substrate-free ZrO$_2$ film 8 cation layers thick, cut parallel to the (011) plane of the monoclinic P21/c crystal, at -1.5% biaxial strain, bare by LDA on r²SCAN+rVV10 geometries (remark: not checked against measurements) → surface energy σ (mean of both faces, relative to the equally strained crystal) 1.8 J/m^2, energy relative to the unstrained bulk monoclinic (P21/c) phase 503.4 meV per cation, parent-crystal energy at the film's strain, referenced to the bulk monoclinic P21/c phase at zero strain -3.1 meV per cation, magnitude of the vacuum potential step across the slab 0.00 eV
substrate-free HfO$_2$ film 6 cation layers thick, cut parallel to the (001) plane of the monoclinic P21/c crystal, with 2 NH3 taken up on each face per 26 Å² cell by r²SCAN+rVV10 (remark: not checked against measurements) → surface energy σ (mean of both faces, relative to the crystal and free NH3 at 0 K) 0.5 J/m^2, relative energy (references: bulk monoclinic P21/c and free NH$_3$, 0 K) 124.0 meV per cation, adsorption energy per NH$_3$ relative to the bare film (negative if favorable) -1.301 eV
isolated slab with 4 metal-atom layers built from bulk ferroelectric Pca21 Hf$_{0.5}$Zr$_{0.5}$O$_2$ in the (101) orientation, polar axis c, Hf and Zr in alternate planes, with 1 × (OH⁻ added on the positive face and H⁺ added on the negative face) per 37 Å² cell by r²SCAN on r²SCAN+rVV10 geometries (remark: not checked against measurements) → surface energy σ (mean of both faces, relative to the crystal and free H2O at 0 K) 1.3 J/m^2, relative energy (references: bulk monoclinic P21/c and free H$_2$O, 0 K) 774.2 meV per cation, E(parent bulk) − E(monoclinic P21/c bulk) 54.6 meV per cation, energy of reaction of the pristine film with H$_2$O, per charge pair formed on its faces (negative if exothermic) -2.676 eV